Computed values

1. HoCo3B2 [P6/mmm]: r2SCAN states at the Fermi level 0.32 per eV per atom
2. SbTe<sub>2</sub> [Cmce, orthorhombic]: r2SCAN+rVV10 states at the Fermi level 0.49 per eV per atom